Computed values

According to GW (G0W0 from r2SCAN), tetragonal AuInSnTe4 [#82] (same cell size and shape as AgInSnTe4) has a calculated energy gap of 0.9 eV.

At the GFN1-xTB (tight binding) level, W8Pt [I4/mmm] (at 12 GPa) shows an atomic volume of 17 Å³/atom.

According to DFT-r2SCAN, tetragonal AgNb [#123] has a crystal density of 9.638 g/cm3, a mean nearest-neighbour distance of 2.758 Å, an a of 2.758 Å, a unit-cell parameter c of 4.547 Å and an average distance from the Ag site to its 12 nearest neighbors of 2.916 Å.

According to N12-SX, triclinic LiO4Se [#2] has a calculated energy gap of 5.3 eV.

According to SevenNet-0 (machine-learned potential), orthorhombic AsCuPSr2 [#36] has a formation energy per atom of -0.8 eV atom⁻¹.

According to DFT-r2SCAN, orthorhombic GeHf2O8Zr [#65] has a crystal density of 7.655 g/cm3, a mean nearest-neighbour distance of 1.984 Å, an a of 6.680 Å, a length of lattice vector b of 6.686 Å, a unit-cell parameter c of 6.303 Å and an average distance from the Zr site to its 6 nearest neighbors of 2.104 Å.

According to r2SCAN+rVV10, monoclinic SSe3SnTi [#8] has a DOS within ~0.2 eV of EF of 0.234 states/eV per atom.

At the rev-vdW-DF2 level, trigonal Br7Nb3Te [#156] (same cell size and shape as Nb3TeI7) shows a me* of 2.19 m_e.

At the DFT-r2SCAN level, Hf2TlC [P63/mmc] shows a DOS within ~0.2 eV of EF of 0.230 states/eV per atom.

According to rev-vdW-DF2, rhombohedral BiGaSe2Te [#160] (at 8 gigapascals) has a DOS within ~0.2 eV of EF of 0.252 states/eV per atom.

At the DFT (LDA) level, trigonal AlAs2In2Sb [#164] (under biaxial strain of -0.5% in the (0001) plane) shows a DOS within ~0.2 eV of EF of 0.468 states/eV per atom.

According to PET-MAD-S 1.6 (machine-learned potential), triclinic NbO10V3 [#1] has an atomic volume of 13 Å³/atom.